crystal, symmetry, functional, result
VNb2Ti2B6, Cmmm, DFT (r2SCAN), elastic tensor component C11 576 GPa; elastic tensor component C12 99.3 GPa; elastic tensor component C13 137 GPa; elastic tensor component C22 525 GPa; elastic tensor component C23 133 GPa; elastic tensor component C33 461 GPa
Pt5Co5Fe2, C2/m, DFT (r2SCAN), average volume per atom 13.2 Å^3/atom